Simulation summary

compound; space group; method; highest zone-center phonon frequency of the computed cell [cm-1]
ordered Mg0.5Zn1.5OS; Pmm2; SevenNet-0 (machine-learned potential); 535.4